First-principles data

Compound, System, Functional, Remark, Result
a free-standing (100) film of 8 cation layers cut from polar orthorhombic (Pca21) Hf0.5Zr0.5O2, "polar axis c, Hf and Zr in alternate planes, bare", HSE06 on r²SCAN+rVV10 geometries, not checked against measurements, surface energy (mean of both faces) 1.46 J/m2; total energy relative to the bulk m-phase (P21/c) 356.0 meV per cation; parent-crystal ΔE vs. bulk monoclinic (P21/c) 66.5 meV per cation; vacuum level step across the film (positive-polarization side minus negative-polarization side) -0.30 eV
"freestanding HfO2 membrane with (100) faces and 6 cation layers, derived from the polar oIII polymorph (Pca2_1)", "polar axis ∥ c, surface O-to-Cl exchange (2 Cl per O) at a coverage of 1 exchanged O per 25 Å² on each face", r²SCAN+rVV10, not checked against measurements, "surface energy (mean of both faces, relative to the crystal and free HCl and H2O at 0 K) 1.26 J/m2; E − E_ref (ref.: bulk monoclinic P21/c with isolated HCl and H2O at 0 K) 376.6 meV per cation; parent-crystal ΔE vs. bulk monoclinic (P21/c) 44.8 meV per cation; energy of the exchange reaction between the bare film and HCl, evolving H2O, per O replaced by 2 Cl (negative if exothermic) -1.141 eV; magnitude of the vacuum-level offset between the two faces 0.00 eV; shift in bulk-based ionization potential from the bare-slab value (averaged over both surfaces) 0.59 eV"
"free-standing ZrO2 slab (parent phase: monoclinic P21/c, orientation: (111), cation layers: 5)", "O-to-N exchange at 3:2, 1× per face per 49 Å² cell", PBEsol on r²SCAN+rVV10 geometries, not checked against measurements, "surface energy (mean of both faces, relative to the crystal and free NH3 and H2O at 0 K) 2.78 J/m2; E − E_ref (ref.: bulk monoclinic P21/c with isolated NH3 and H2O at 0 K) 857.2 meV per cation; ΔE_rxn for the bare film reacting with NH3 to release H2O, per 3 O exchanged for 2 N (negative = exothermic) 4.616 eV; magnitude of the vacuum-level offset between the two faces 0.00 eV"